{"compound": "interstitial fluorine in amorphous gallium zinc oxide (Ga:Zn = 2:1)", "system": "fluoride-type F with two Zn nearest neighbors (1.87, 2.02 Å), defect in the -1 state", "method": "r2SCAN", "remark": "a learned potential made the glass", "highest local vibrational mode frequency of the defect (harmonic, frozen host) [cm⁻¹]": 456, "atoms-in-molecules (AIM) charge on that fluorine atom [e]": -0.78}
{"compound": "interstitial chlorine in amorphous indium zinc oxide (In:Zn = 2:1)", "system": "charge -1, as a chloride ion, with Cl bonded to Zn at 2.32 Å, Zn at 2.35 Å, In at 2.60 Å", "method": "r2SCAN", "remark": "a learned potential made the glass", "highest local vibrational mode frequency of the defect (harmonic, frozen host) [cm⁻¹]": 270, "atoms-in-molecules (AIM) charge on that chlorine atom [e]": -0.67}
{"compound": "F_O in amorphous Ga-Zn oxide (Ga:Zn = 5:1)", "system": "fluoride-type F with two Ga nearest neighbors (1.92, 1.95 Å), defect in the +1 state", "method": "r2SCAN", "remark": "a learned potential made the glass", "highest local vibrational mode frequency of the defect (harmonic, frozen host) [cm⁻¹]": 438, "atoms-in-molecules (AIM) charge on that fluorine atom [e]": -0.78}
{"compound": "interstitial fluorine in amorphous indium gallium oxide (In:Ga = 1:5)", "system": "fluoride-type F with two Ga nearest neighbors (2.08, 2.09 Å), defect in the -1 state", "method": "r2SCAN", "remark": "a learned potential made the glass", "highest local vibrational mode frequency of the defect (harmonic, frozen host) [cm⁻¹]": 342, "atoms-in-molecules (AIM) charge on that fluorine atom [e]": -0.81}